Computed values

Task: estimate the r2SCAN+U+rVV10 result for KNiInCl₆ (P312).
Answer: CBM effective mass 19.00 m0

Q: What does r2SCAN+rVV10 give for BaPb₂GeCl₈ (P2/m)?
A: The CBM effective mass is 2.20 m0.

Task: estimate the r2SCAN+U result for Na₂LiVCl₆ (R3).
Answer: CBM effective mass 8.20 m0

Q: What does r2SCAN+U give for RbBa2V2F11 (I4/mmm)?
A: The CBM effective mass is 25.00 m0.

Task: estimate the r2SCAN+rVV10 result for C₁₀H₂₀N₄O₃ (P1̄).
Answer: CBM effective mass 1.30 m0

Q: What does r2SCAN+rVV10 give for Rb2IrBr4F2 (I4/mmm)?
A: The CBM effective mass is 7.90 m0.

Task: estimate the r2SCAN+U+rVV10 result for Rb₂VI₅ (Cm).
Answer: CBM effective mass 41.00 m0

Task: estimate the r2SCAN+rVV10 result for Ag₂PbNpBr₈ (P1̄).
Answer: CBM effective mass 20.00 m0

Task: estimate the r2SCAN+rVV10 result for C₁₁H₁₀N₄ (P1̄).
Answer: CBM effective mass 2.00 m0

Q: What does r2SCAN+rVV10 give for UIBrF (R3m)?
A: The CBM effective mass is 1.30 m0.

Q: What does r2SCAN give for AgMgZnF₆ (C2/c)?
A: The CBM effective mass is 22.00 m0.

Task: estimate the r2SCAN+rVV10 result for C₈H₁₀N₈O₄Zn₂ (C2/c).
Answer: CBM effective mass 5.80 m0

Task: estimate the r2SCAN result for KOsTeO₆ (P312).
Answer: CBM effective mass 1.80 m0

Task: estimate the r2SCAN result for TlTaWO6 (Ima2).
Answer: CBM effective mass 2.20 m0

Task: estimate the r2SCAN result for Bi₂O(SeO₄)₂ (P1̄).
Answer: CBM effective mass 2.10 m0

Task: estimate the r2SCAN result for EuScGe₂O₇ (C2).
Answer: CBM effective mass 19.00 m0